Calculated properties

CoNi2Au3Sn6 in C2/m, Pd substituting for Ni, 16.7% Pd | HSE06 | electronic DOS in a window of about ±0.4 eV centered on the Fermi energy 0.334 states/eV per atom